- C1 Er2 N2 O2 (P3̄m1): r²SCAN energy of formation -2.45 eV per atom
- Co1 O2 Rb1 (P2₁2₁2₁): r2SCAN+U energy of formation -1.40 eV per atom
- Al1 K2 N2 Na1 (Ibam): r²SCAN energy of formation -0.39 eV per atom
- NaCa2Co3O9 (P-3c1): r²SCAN energy of formation -1.64 eV per atom
- Na2TiF6 (P-3m1): r²SCAN energy of formation -3.43 eV per atom
- Bi1 O6 Pa1 Ra2 (C2/m): r²SCAN energy of formation -2.91 eV per atom
- Al3 Li3 S2 Se4 (Pna2₁): r2SCANh energy of formation -1.37 eV per atom
- SrMnTeO6 (P312): r2SCAN+rVV10 energy of formation -2.10 eV per atom
- Br6 Mn1 Tc1 (P312): r2SCAN+U energy of formation -0.87 eV per atom
- Mg3Ni3MnO8 (R-3m): r2SCAN+U energy of formation -2.11 eV per atom
- Gd3N2Br3 (P21/m): r2SCAN+rVV10 energy of formation -1.98 eV per atom
- Pd1 Pt3 S4 (Pmmm): HSEsol energy of formation -0.63 eV per atom